1. zincblende gallium arsenide (F-43m), F-for-As substitution (F_As), charge +2, F relaxed off the site, no free-carrier scattering, 1e20 defects/cm³: r2SCAN + T-matrix and Boltzmann transport (remark: this method missed its lab check on dopants that give free carriers; the defect's scattering is probably a little low) mean defect-induced phonon scattering rate at 0.5 THz 0.19 ns⁻¹, mean defect-induced phonon scattering rate at 1 THz 4.1 ns⁻¹, mean defect-induced phonon scattering rate at 1.5 THz 36 ns⁻¹, mean defect-induced phonon scattering rate at 2 THz 89 ns⁻¹, mean defect-induced phonon scattering rate at 3 THz 85 ns⁻¹, mean defect-induced phonon scattering rate at 4 THz 98 ns⁻¹
2. amorphous InGaZnO4 of low density (5.24 g/cm³), H atom (neighbours Zn at 1.69 Å (which has 3 O), Zn at 1.81 Å (4 O); nearest O at 2.65 and 2.85 Å) at interstitial H (charge -1; as H on metal; nearest metals Zn at 1.7 Å, Zn at 1.8 Å, In at 3.1 Å, In at 3.4 Å and Zn at 3.7 Å): DFT-r2SCAN (remark: such values missed their lab check, which had only other elements; a learned potential made the glass; the structure isn't a minimum in HSE06; usually not the lowest form at this charge; includes a lasting rearrangement of the glass) C_Q (e²qQ/h) of ²H 0.064 MHz, EFG tensor asymmetry 0.10
3. gas-phase reaction [AgH]2 → 2 AgH: a collision-limit estimate on ωB97M-V//PBE0-D3(BJ) (remark: not checked against measurements) log₁₀ of the upper-bound high-pressure-limit rate coefficient in s⁻¹ at 200 °C 3.5, log₁₀ of the upper-bound high-pressure-limit rate coefficient in s⁻¹ at 300 °C 5.5, log₁₀ of the upper-bound high-pressure-limit rate coefficient in s⁻¹ at 400 °C 6.9
4. gaseous CH3CH2OCO: ωB97M-V//ωB97X-D3(BJ) (remark: not checked against measurements) adiabatic ionization energy (AIE) 6.94 eV
5. In-Ga-O in the amorphous phase (In:Ga at. ratio 3:1), O atom (bonded to 2 In and 1 Ga; 3.97 Å from the defect) at interstitial H (charge -1; as H on metal; nearest metals In at 1.8 Å, In at 2.1 Å, In at 3.1 Å, In at 3.5 Å and In at 3.7 Å): LAK on r2SCAN geometries (remark: such values missed their lab check; a learned potential made the glass; usually not the lowest form at this charge) ¹⁷O quadrupolar coupling constant C_Q 5.61 MHz
6. a-Si3N4 surface bearing 4.3 NH2 groups and 4.3 NH groups per nm², tris(dimethylamino)silane adsorbed, 1.16 nm² cell: HSE06-D3(BJ)//r2SCAN+rVV10 (remark: not checked against measurements; one patch of a glass that a learned potential made; the reference surface relaxed to a lower form; the slab has a lower form) adsorption energy of the intact molecule, negative when bound -0.93 eV
7. In-Zn-O in the amorphous phase (In:Zn at. ratio 1:3), Zn atom (bonded to 4 O; 2.50 Å from the defect) at an O vacancy holding one H (charge -1; as H on metal; the missing O was bonded to 1 In and 3 Zn; nearest metals Zn at 1.5 Å, Zn at 2.0 Å, Zn at 2.1 Å, In at 2.1 Å and In at 3.5 Å): HSE06 on r2SCAN geometries (remark: such values missed their lab check; a learned potential made the glass; it may ionize in a larger cell; metals trap two of the electrons, and in HSE06 such forms are almost never as stable as charge +1; the sign means little, as η is near 1) ⁶⁷Zn quadrupole coupling constant (C_Q) 20.0 MHz
8. OH-terminated a-WO3 (4.1 OH/nm²) as a model for tungsten native oxide, reaction Ru(EtCp)2 → C14H17Ru* + H* (by C-H scission; Ru(EtCp)2 = bis(ethylcyclopentadienyl)ruthenium), 1.46 nm² cell: r2SCAN+rVV10 (remark: not checked against measurements; one patch of a glass that a learned potential made) reaction energy to the adsorbed products, relative to the separated reactants 0.35 eV
9. gas-phase EI fragmentation pathway Nb(SiH3)F4 + e⁻ → [NbF4]⁺ + SiH3 + 2e⁻: PBE0-D3(BJ)//ωB97X-D3(BJ) (remark: not checked against measurements) 0 K thermochemical limit for the reaction 9.92 eV
10. OH-terminated α-cristobalite SiO2(101) bearing 4.9 single Si–OH groups per square nanometer, Hf atom (in C8H23HfN4; bonded to 4 N, and to 2 O of the surface) of the adsorbed product of the step O-Hf(NEtMe)3* + Me2NNH2 → O-Hf(NEtMe)2(NHNMe2)* + HNEtMe (earlier: Hf(NEtMe)4 binds at O-H and loses NEtMe as HNEtMe), coverage 0.61 per nm²: r2SCAN ΔSCF on r2SCAN+rVV10 geometries (remark: its lab check passed, but had no case like this; its calibration, in a metal, may not carry over; the product may have lower forms; less sure for a transition metal in a compound) BE(Hf 4f7/2) relative to E_vac of the surface prior to adsorption (single-line experimental calibration) 20.79 eV
11. sodium–iodine neutral-atom pair in isolation, lowest electronic state found, head-on collision, by centre-of-mass energy: scalar-relativistic CCSD(T) (remark: not checked against measurements) distance of closest approach at 1 eV 1.912 Å, distance of closest approach at 3 eV 1.809 Å, distance of closest approach at 10 eV 1.587 Å, distance of closest approach at 30 eV 1.298 Å, distance of closest approach at 100 eV 1.001 Å, distance of closest approach at 300 eV 0.767 Å
12. cobalt disilicide (Fm-3m), random distribution of silicon vacancies, 5.8 per 100 lattice sites, or 9% of the Si sites: DFT-PBEsol ρ_calc 5.05 g/cm^3, volume dilatation referred to a perfect lattice of as many sites (uncertain by no less than 0.5 percentage points) -3.4 %
13. La on the Zr sublattice paired with a missing O atom at the 180° ferroelectric domain wall on (100) in polar orthorhombic (Pca2₁) ZrO2, with the tetragonal pattern reversed and the polar layers in register, charge +1, defect at (0, 0, 0) and (0.25, -0.25, 0.25) of the non-polar parent's cell, 3-fold O site, one defect per 51 Å² of wall, wall moving with oxygen crossing the cation plane: PBEsol on r2SCAN+rVV10 geometries (remark: not checked against measurements) energy barrier for moving the defect-free domain wall over the same wall area 0.086 eV
14. gas-phase dissociative ionization e⁻ + GeH2Et2 → GeHEt2⁺ + H + 2 e⁻: ωB97M-V//ωB97X-D3(BJ) (remark: not checked against measurements) 0 K thermochemical limit for the reaction 10.09 eV
15. gas-phase reaction Mo(CH2CHCH2)Cp(CO)2 → Mo(CH2CHCH2)(CO)2 + Cp: ωB97M(2)//PBE0-D3(BJ) (remark: not checked against measurements; far from the other functionals; a ground state's spin is unsure) reaction enthalpy at 298 K 517.2 kJ/mol
16. ZnF⁺ + I + 2e⁻ channel in electron ionization of gaseous ZnFI: ωB97M-V//ωB97X-D3(BJ) (remark: not checked against measurements) 0 K thermochemical limit for the reaction 12.57 eV